Computed values

compound, symmetry, system, theory, remark, highest zone-center phonon frequency [cm-1], experiment
trigonal Se, P3121, -0.75% uniaxial strain along [1-100], MACE-MPA-0+D3(BJ) (machine-learned potential), without LO-TO splitting, 205, "unstrained Se (trigonal, P3121): highest zone-centre phonon = 237 cm⁻¹ (A1 Raman)"